First-principles data

* lanthanum-doped HfO2 in the polar Pca2_1 phase, La on 6.25% of cation sites with compensating V_O on 1.56% of O sites, (111) film biaxially strained by -3%, one Hf30La2O63 SQS, P reversal in 32 f.u., lowest path found, path unconstrained: r2SCAN+rVV10 (remark: not checked against measurements) energy barrier to polarisation reversal, ΔEb 22.2 meV per formula unit
* gallium-doped Hf0.5Zr0.5O2 in the polar Pca2_1 phase, Ga on 12.5% of cation sites with compensating V_O on 3.12% of O sites, (111) film biaxially strained by 0%, one Hf14Zr14Ga4O62 SQS, P reversal in 32 f.u., lowest path found, path unconstrained: DFT-PBEsol (remark: not checked against measurements) energy barrier to polarisation reversal, ΔEb 69.5 meV per formula unit